DFT results

Sb4S3Se3 (P2/m), 2D slab, 3-layer stack
functional: HSE06@PBE
ionization energy: 5.32 eV

PbSe (lead selenide) (Cmcm), 2D slab, 3-layer stack
functional: rev-vdW-DF2
ionization energy: 4.63 eV

Bi2Sb2Se3Te3 (Pm), sheet, 2 layers
functional: r2SCAN+rVV10
remark: doubtful
ionization energy: 5.16 eV

KInS2 (potassium indium sulfide) (R-3m), (11-20) surface plane, slab thickness = 7.8 Å
functional: r2SCAN meta-GGA
ionization energy: 5.46 eV

P, Ge substituting for P in a sheet, 1 in 32
functional: GGA-PBEsol
ionization energy: 5.69 eV

Hf2ZrSe6 (hafnium zirconium selenide), 2D slab
functional: PW91
ionization energy: 5.65 eV

wurtzite BP, (10-10) surface plane, slab thickness = 11.0 Å
functional: rSCAN
ionization energy: 5.21 eV

Ga2O3, (100) film, about 12 Å thick, with In for the outermost Ga
functional: DFT-LDA
ionization energy: 7.08 eV

beta-Si3N4 (P63/m), (0001) surface plane, slab thickness = 4.4 Å
functional: BLYP
ionization energy: 5.49 eV

scheelite SrWO4, (001) surface plane, slab thickness = 8.9 Å
functional: HSE06@PBE
ionization energy: 8.45 eV

Ga2AlPAs2 (P3m1), (11-20) surface plane, slab thickness = 6.0 Å
functional: GGA-PBE
ionization energy: 5.26 eV

BN (P-6m2), 2D slab, 4-layer stack
functional: r2SCAN+rVV10
remark: doubtful
ionization energy: 6.10 eV

Si2AsP, 2D slab
functional: revPBE
remark: doubtful
ionization energy: 5.55 eV

Ga2AlAs3 (gallium aluminum arsenide) (Imm2), (010) surface plane, slab thickness = 6.0 Å
functional: r2SCAN meta-GGA
ionization energy: 5.49 eV

Zn5SeTe4 (Imm2), (100) surface plane, slab thickness = 4.2 Å
functional: GGA-PBEsol
ionization energy: 5.45 eV

LiI (lithium iodide), (110)-oriented slab, ca. 11 Å thick, outermost iodine exchanged for chlorine
functional: GGA-PBEsol
ionization energy: 4.77 eV

CdZnO2 (cadmium zinc oxide) (Pmc21), (010) surface plane, slab thickness = 6.0 Å
functional: DFT-LDA
ionization energy: 6.48 eV

Sb4P3I3, sheet
functional: GGA-PBE
remark: doubtful
ionization energy: 5.26 eV

B3AlP2As2 (Cm), (010) surface plane, slab thickness = 3.4 Å
functional: GGA-PBEsol
ionization energy: 5.51 eV

Al5InP3As3 (Cm), (010) surface, 12.0 Å film
functional: DFT-LDA
ionization energy: 5.47 eV

NaBiS2 (sodium bismuth sulfide) (R-3m), (11-20) surface plane, slab thickness = 6.0 Å
functional: GGA-PBEsol
ionization energy: 4.52 eV

Hf3SnSe2S6, neutral Se-on-S antisite (next to 2 Hf and 1 Sn) in a sheet, 36 atoms/cell
functional: GGA-PBEsol
ionization energy: 6.17 eV

beta-Ge3N4 (P63/m), (0001) surface, 7.8 Å film
functional: GGA-PBEsol
ionization energy: 6.00 eV

YNbO4 (yttrium niobium oxide) (P2/c), (001) surface plane, slab thickness = 10.5 Å
functional: DFT-LDA
ionization energy: 7.36 eV